Computed values

## otherwise H-covered AlN(0001), reaction GeH4(g) + NH2* → NH(GeH3)* + H2(g) (exchange with a surface group; the two bonds swap partners) at a surface Al atom, H on three top atoms in four, a neighbouring Al bears H, 1.00 nm² cell
transition-state theory on RPBE//r²SCAN+rVV10 results
remark: not checked against measurements; a higher saddle may lie on the way; a lower path may exist; the surface rearranged as it relaxed
log₁₀ of the rate of crossing the barrier from the gas, per free site, in s⁻¹, at p = 1 Torr and T = 1100 °C: -7.4
log₁₀ of the rate of crossing the barrier from the gas, per free site, in s⁻¹, at p = 1 Torr and T = 1350 °C: -5.6
log₁₀ of the rate of crossing the barrier from the gas, per free site, in s⁻¹, at p = 1 Torr and T = 1600 °C: -4.3

## hydroxylated rutile SnO$_{2}$(110) with 4.7 terminal OH and 4.7 μ-OH per nm², reaction O-Sn(iPr)(NMe2)2* + H2O → O-Sn(iPr)(NMe2)(OH)* + HNMe2 (co-reactant's ligand exchange; following O-H* + Sn(iPr)(NMe2)3 → O-Sn(iPr)(NMe2)2* + HNMe2; the grafted Sn is bonded to one O of the surface), 1.29 nm² cell
transition-state theory on rev-vdW-DF2//r²SCAN+rVV10 results
remark: r2SCAN+rVV10 missed its lab check on barriers; a lower path may exist; sensitive to the slab's thickness
log₁₀ of the rate of crossing the barrier from the gas, per free site, in s⁻¹, at p = 1 Torr and T = 200 °C: 4.8
log₁₀ of the rate of crossing the barrier from the gas, per free site, in s⁻¹, at p = 1 Torr and T = 300 °C: 4.3
log₁₀ of the rate of crossing the barrier from the gas, per free site, in s⁻¹, at p = 1 Torr and T = 400 °C: 4.0
log10(k/s⁻¹) from the adsorbed state at 100 °C: 8.1
log10(k/s⁻¹) from the adsorbed state at 200 °C: 8.9
log10(k/s⁻¹) from the adsorbed state at 300 °C: 9.5

## Ge(100)-(2×1):H, one H per surface dimer atom, reaction Ge-H* + AlMe3 → Ge-Me* + AlHMe2 (ligand's swap with surface hydrogen), 1.28 nm² cell
transition-state theory on rev-vdW-DF2//r²SCAN+rVV10 results
remark: not checked against measurements
log₁₀ of the rate of crossing the barrier from the gas, per free site, in s⁻¹, at p = 1 Torr and T = 100 °C: -7.3
log₁₀ of the rate of crossing the barrier from the gas, per free site, in s⁻¹, at p = 1 Torr and T = 200 °C: -6.0
log₁₀ of the rate of crossing the barrier from the gas, per free site, in s⁻¹, at p = 1 Torr and T = 300 °C: -5.0
log₁₀ of the rate of crossing the barrier from the gas, per free site, in s⁻¹, at p = 1 Torr and T = 400 °C: -4.4
log10(k/s⁻¹) from the adsorbed state at 100 °C: -0.7
log10(k/s⁻¹) from the adsorbed state at 200 °C: 1.9

## a-SiO$_{2}$ with a surface fluorine concentration of 4.1 at./nm², etch step (*O)2SiF2 + HF(g) → (*O)SiF3 + *OH (HF breaking the Si-O back bond; once the site has reacted with 1 HF), at the Si that starts bonded to F at 1.56, F at 1.57, O at 1.60 and O at 1.60 Å, whose 1.60 Å bond breaks, 1.45 nm² cell
transition-state theory on rev-vdW-DF2//r²SCAN+rVV10 results
remark: r2SCAN+rVV10 missed its lab check on barriers; one patch of a glass that a learned potential made; one site of one small amorphous model; the surface is metastable, as it has a lower form
base-10 logarithm of the reaction rate in s⁻¹ per unoccupied site, starting from the gaseous reactant at 1 Torr and 25 °C: -10.2
base-10 logarithm of the reaction rate in s⁻¹ per unoccupied site, starting from the gaseous reactant at 1 Torr and 250 °C: -5.0
base-10 logarithm of the reaction rate in s⁻¹ per unoccupied site, starting from the gaseous reactant at 1 Torr and 600 °C: -2.2
log10(k/s⁻¹) for barrier crossing from the adsorbed state at 25 °C: -4.5
log10(k/s⁻¹) for barrier crossing from the adsorbed state at 250 °C: 2.5

## hydroxylated bixbyite In2O3(111), with 3.4 bridging OH per nm², reaction (O)2InMe* + H2O → (O)2In(OH)* + CH4 (co-reactant's ligand exchange; following O-H* + InMe3 → O-InMe2* + CH4 and then O-H* + O-InMe2* → (O)2InMe* + CH4; the grafted In is bonded to three O of the surface), 1.78 nm² cell
transition-state theory on r²SCAN+rVV10 results
remark: this method missed its lab check on barriers; the barrier may be largely the molecule's release from another site
log₁₀ of the rate of crossing the barrier from the gas, per free site, in s⁻¹, at p = 1 Torr and T = 200 °C: -6.7
log₁₀ of the rate of crossing the barrier from the gas, per free site, in s⁻¹, at p = 1 Torr and T = 300 °C: -5.1
log₁₀ of the rate of crossing the barrier from the gas, per free site, in s⁻¹, at p = 1 Torr and T = 400 °C: -4.0
log10(k/s⁻¹) from the adsorbed state at 100 °C: -10.1
log10(k/s⁻¹) from the adsorbed state at 200 °C: -5.1
log10(k/s⁻¹) from the adsorbed state at 300 °C: -1.8

## bare InP(110), etch step CCl4(g) → CCl3 (near the surface, with no covalent bond to it) + Cl (on 1 In) (CCl4 breaking its C-Cl bond), 1.47 nm² cell
transition-state theory on RPBE//r²SCAN+rVV10 results
remark: not checked against measurements
log10 of the rate per vacant site in s⁻¹ for barrier crossing from the gas phase, 1 Torr and 25 °C: -14.1
log10 of the rate per vacant site in s⁻¹ for barrier crossing from the gas phase, 1 Torr and 250 °C: -7.0
log10 of the rate per vacant site in s⁻¹ for barrier crossing from the gas phase, 1 Torr and 600 °C: -3.0

## Si(111):H, reaction SnCl2(g) + H* → SnHCl2* (insertion in a surface bond) at a surface Si atom, 1.15 nm² cell
transition-state theory on r²SCAN+rVV10 results
remark: not checked against measurements
base-10 logarithm of the forward reaction rate (s⁻¹ per vacant site) for the gaseous reactant at 1 Torr and 400 °C: -6.3
base-10 logarithm of the forward reaction rate (s⁻¹ per vacant site) for the gaseous reactant at 1 Torr and 600 °C: -4.5
base-10 logarithm of the forward reaction rate (s⁻¹ per vacant site) for the gaseous reactant at 1 Torr and 800 °C: -3.3
base-10 logarithm of the forward reaction rate (s⁻¹ per vacant site) for the gaseous reactant at 1 Torr and 1000 °C: -2.5
log10(k/s⁻¹) from the adsorbed state at 400 °C: 1.7
log10(k/s⁻¹) from the adsorbed state at 600 °C: 4.1

## CuCl (110), ligand transfer Cl* + HCOOH → HCOO* + HCl, which hands HCOO to a top Cu atom (originally bonded to 3 Cl), 1.60 nm² cell
transition-state theory on RPBE//r²SCAN+rVV10 results
remark: r2SCAN+rVV10 missed its lab check on barriers; a lower path may exist; the whole slab distorted, so it may not be the real surface
log10 of the rate per vacant site in s⁻¹ for barrier crossing from the gas phase, 1 Torr and 150 °C: -15.0
log10 of the rate per vacant site in s⁻¹ for barrier crossing from the gas phase, 1 Torr and 250 °C: -11.9
log10 of the rate per vacant site in s⁻¹ for barrier crossing from the gas phase, 1 Torr and 350 °C: -9.8